Crystal  Space group  Method  Result
Mg3CuAl3Ge2 (magnesium copper aluminum germanide)  P-62m  DFT-PBEsol  elastic stiffness coefficient c33 141.1 GPa; elastic stiffness coefficient c44 37.58 GPa; ν (Hill average) 0.255; longitudinal sound velocity vl (polycrystalline) 5.839 km/s; shear sound speed (polycrystalline) 3.350 km/s; θD from elastic constants 428.9 K
BaCaAg2As2 (barium calcium silver arsenide)  P-3m1  PBEsol+D3(BJ)  elastic stiffness coefficient c33 69.96 GPa; elastic stiffness coefficient c44 39.48 GPa; ν (Hill average) 0.247
Ta4MnSi (tantalum manganese silicide)  P4/mcc  DFT-PBEsol  elastic stiffness coefficient c33 300.1 GPa; elastic stiffness coefficient c44 88.68 GPa; ν (Hill average) 0.323; longitudinal sound velocity vl (polycrystalline) 4.873 km/s; shear sound speed (polycrystalline) 2.494 km/s; θD from elastic constants 331.3 K
C2SeSnTi4  P-6m2  DFT-PBEsol  elastic stiffness coefficient c33 302.4 GPa; elastic stiffness coefficient c44 122.5 GPa; ν (Hill average) 0.215; longitudinal sound velocity vl (polycrystalline) 7.022 km/s; shear sound speed (polycrystalline) 4.231 km/s; θD from elastic constants 580.6 K